Simulation summary

* α-silver aluminate, at a pressure of 6 GPa: PET-OMAD-S (machine-learned potential) stiffness matrix element C44 15.32 GPa, ν$_{VRH}$ 0.354